Simulation summary

Q: What does HSE06 give for substitutional cadmium on the tin site (Cd_Sn) in Cr3Si-type SnMo₃ (1 out of 8)?
A: The density of states within about 0.4 eV of the Fermi level is 0.461 states/eV per atom.

Task: estimate the r²SCAN result for neutral rhodium on the gallium site (Rh_Ga) in trigonal Ga₂Pt₂Rh (P-3m1) (45-site supercell).
Answer: density of states within about 0.4 eV of the Fermi level 0.371 states/eV per atom

Q: What does HSE06 give for orthorhombic AgYMg₄(001) (Pmma) (15.3 Å thick film)?
A: The density of states within about 0.2 eV of the Fermi level is 0.504 states/eV per atom.

Q: What does HSE06+D3 give for a 2D sheet of monoclinic Ga₃InSe₄ (P2/m) (2-layer)?
A: The mean electron effective mass is 0.16 electron masses.

Q: What does HSE06 give for tetragonal CaMoO₄ (calcium molybdenum oxide) (I4₁/amd)?
A: The lattice constant a is 7.377 Å and the lattice constant c is 6.620 Å.

Task: estimate the HSE06 result for tetragonal InFeZr₂(110) (P4/mmm) (11.1 Å thick film) (remark: doubtful).
Answer: work function 3.97 eV

Task: estimate the r²SCAN result for a neutral tellurium vacancy (V_Te) in rock-salt indium(II) telluride (32-site supercell).
Answer: mean outward shift of the defect site's first shell of neighbours -0.319 Å and largest shift of a host atom 0.955 Å

Task: estimate the PET-MAD-S 1.6 (machine-learned potential) result for RbAuS2 (P4/mbm).
Answer: elastic constant C44 11.35 GPa, Poisson's ratio (Hill average) 0.277, longitudinal speed of sound in a polycrystal 3.038 km/s, transverse speed of sound in a polycrystal 1.688 km/s and elastic Debye temperature 187.0 K

Q: What does GGA-PBEsol give for orthorhombic Mn₃Cs₂Te₄ (Ibam) (remark: not the ground state; doubtful: it relaxed to a cell whose proportions differ from the given one's by over 8%)?
A: The largest spin moment on one atom is 4.387 μB.

Q: What does HSE06 give for Co3Ir3Cu2Al6 (Pm)?
A: The density of states within about 0.4 eV of the Fermi level is 0.288 states/eV per atom, the spin polarisation near the Fermi level is -8.71 % and the largest spin moment on one atom is 2.270 μB.

Q: What does GGA-PBEsol give for cubic Mn₂Ti (Fd-3m)?
A: The density of states within about 0.4 eV of the Fermi level is 1.282 states/eV per atom, the spin polarisation near the Fermi level is 12.01 % and the largest spin moment on one atom is 0.505 μB.

Task: estimate the N12 result for neutral tin on the tellurium site (Sn_Te) (site 1 of 3) in monoclinic SnPb₅Se₃Te₃ (Cm) (36-atom cell, chemical potentials of the pure elements) (remark: doubtful: it includes the strain energy of another functional's geometry).
Answer: formation energy 1.94 eV

Q: What does r²SCAN give for hexagonal Al₃IrTa₂(10-10) (P6₃/mmc) (4.4 Å thick film)?
A: The surface energy is 2.22 J/m².

Q: What does r2SCAN+rVV10 give for the (001) surface of IrAl3 (Cmcm) (12.7 Å film) (remark: doubtful: it includes the strain energy of another functional's geometry)?
A: The surface energy is 2.16 J/m².

Q: What does r²SCAN give for Pb substituting for Hf (site 1 of 2) in Hf5TiN6 (R32) (1 in 20)?
A: The lattice constant a is 5.424 Å, the lattice constant c is 16.26 Å, the mean distance from the doped site to its 6 nearest neighbours is 2.452 Å and the change in volume per atom is 1.866 %.

Q: What does MACE-MPA-0 (machine-learned potential) give for the (110) surface of Ti8Ta (I4/mmm) (18.4 Å film)?
A: The surface energy is 1.47 J/m².

Q: What does HSE06 give for neutral boron in an interstitial position (Bᵢ) in CsCl-type TlLa (Pm-3m) (32-site supercell)?
A: The density of states within about 0.4 eV of the Fermi level is 0.589 states/eV per atom.

Task: estimate the r2SCAN+SOC result for tetragonal Zn₄Pt₃Rh (P4/mmm).
Answer: density of states within about 0.4 eV of the Fermi level 0.234 states/eV per atom

Q: What does GGA-PBEsol give for Hf substituting for Mg in MgO (Fm-3m) (1 in 27) (remark: doubtful: the moment doesn't fit the electron count, so bands are partly filled on this k-mesh)?
A: The net spin moment of the cell is 1.333 μB and the largest spin moment on one atom is 0.496 μB.

Task: estimate the r2SCAN+rVV10 result for tetragonal InAg₁₂Au₃ (P4/mmm).
Answer: density of states within about 0.4 eV of the Fermi level 0.266 states/eV per atom

Task: estimate the evGW0@r2SCAN result for rhombohedral Bi₂Te₃ (dibismuth tritelluride) (R3m).
Answer: calculated band gap 0.72 eV
Measurements on Bi2Te3 (phase not stated) find a band gap of 0.15 eV (approximate value).

Task: estimate the GGA-PBEsol result for hexagonal SnAlTi₄C₂(11-20) (P-6m2) (6.2 Å thick film).
Answer: work function 3.53 eV

Q: What does HSE06 give for substitutional zinc on the palladium site (Zn_Pd) (11-fold site) in tetragonal Pd₅VAs (P4/mmm) (1 out of 20)?
A: The substitution energy is 0.60 eV.

Task: estimate the LDA result for P substituting for As (site 2 of 5) in In2Al8As5Sb5 (P1) (1 in 10).
Answer: calculated widest gap near the Fermi level 0.260 eV and calculated gap between filled and empty levels 0.260 eV

Task: estimate the HSE06 result for substitutional phosphorus on the boron site (P_B) in tetragonal Mg₃BN₃ (magnesium boronitride) (P4/mmm) (1 out of 8) (remark: doubtful: a hybrid seldom loses a moment, so this one has probably kept a false state from its start).
Answer: calculated widest gap near the Fermi level 0.746 eV, calculated gap between filled and empty levels 0.000 eV, net spin moment of the cell 0.004 μB and largest spin moment on one atom 0.136 μB

Task: estimate the SevenNet-0 (machine-learned potential) result for tetragonal CuK₂O₂ (I4/mmm).
Answer: formation energy -1.10 eV per atom

Task: estimate the r²SCAN result for Al substituting for Si in Mg3Si2 (P4/mbm) (1 in 16).
Answer: density of states within about 0.4 eV of the Fermi level 0.252 states/eV per atom

Q: What does PET-MAD-S 1.6 (machine-learned potential) give for Cd4S3Te (Cm)?
A: The formation energy is -0.73 eV per atom.

Q: What does HSE06 give for substitutional gallium on the silicon site (Ga_Si) (3-fold site) in monoclinic Cu₄Hf₃Si₄ (C2/m) (1 out of 12)?
A: The density of states within about 0.4 eV of the Fermi level is 0.295 states/eV per atom.

Task: estimate the vdW-DF-cx result for Ru substituting for Bi in Bi2Si3O9 (P63/m) (1 in 4) (remark: doubtful: it includes the strain energy of another functional's geometry).
Answer: substitution energy 3.36 eV

Task: estimate the r²SCAN result for substitutional aluminum on the silver site (Al_Ag) in rhombohedral AgInSe₂ (AISe) (R-3m) (1 out of 7).
Answer: calculated gap between filled and empty levels 0.000 eV

Task: estimate the HISS result for hexagonal Sn₃Rh₂RuMg₃ (P-62m) (remark: doubtful).
Answer: density of states within about 0.2 eV of the Fermi level 0.303 states/eV per atom